AuAg2Pt3Ca3Sr3 in C2, +2.4% equibiaxial strain in (100) by rVV10 -> density of states N(E) averaged over approximately EF ± 0.4 eV 0.417 states/eV per atom
MoSrO4 in C2/c, in the unit cell of HgMoO4 by GGA-PBEsol -> calculated energy gap 3.0 eV
GaCo2LiO4 in I-42m by r2SCAN meta-GGA -> net magnetization 0.0 μB per atom
MgCd3S3Te in P3m1 by SCAN+rVV10 -> directional harmonic mean hole mass ⟨1/mh*⟩⁻¹ 0.300 m_0